At the PET-OMat-S (machine-learned potential) level, NbNi₂Zn₃ (P4/mmm, tetragonal) shows an elastic constant C44 of 106.6 GPa, a Poisson's ratio (Hill average) of 0.364, a longitudinal speed of sound in a polycrystal of 4.914 km/s, a transverse speed of sound in a polycrystal of 2.271 km/s and an elastic Debye temperature of 320.4 K. At the r2SCAN meta-GGA level, Ga₃AlAs₂Bi₂ (Cmm2, orthorhombic) (remark: without LO-TO splitting) shows a highest zone-center phonon frequency of 320 cm-1. At the DFT (PBEsol) level, HfAgZn2 (F-43m) shows a calculated band gap of 0.00 eV. According to r2SCAN+D4, Ga4AlN3As2 (Imm2) has a density of states within about 0.2 eV of the Fermi level of 0.046 states/eV per atom. According to r2SCAN meta-GGA, InGa₃N₄ (P4̄m2, tetragonal) (+0.75% [100] uniaxial strain) has a volume of 12.4 Å³/atom. According to r2SCAN+D3(BJ), AuF2 (Cmce) has a volume of 15.2 Å³/atom. At the optB88-vdW level, WCoIr (Imm2, orthorhombic) shows a volume of 13.8 Å³/atom. At the DFT-LDA level, Sn₂GeC₅ (P3m1, trigonal) shows a density of states within about 0.2 eV of the Fermi level of 0.040 states/eV per atom. According to DFT (PBEsol), LiAlSn₂O₆ (R3, rhombohedral) has a volume of 10.6 Å³/atom. According to DFT (PBEsol), Ti₄ZnAlN₂ (P6̄m2, hexagonal) has a formation energy of -1.22 eV/atom. According to vdW-DF-cx, Na2ThAs2 (P-3m1) (remark: without LO-TO splitting) has a highest zone-center phonon frequency of 197 cm-1. According to revTPSS, Hf₄ZnAlC₂ (P6̄m2, hexagonal) has a calculated band gap of 0.00 eV.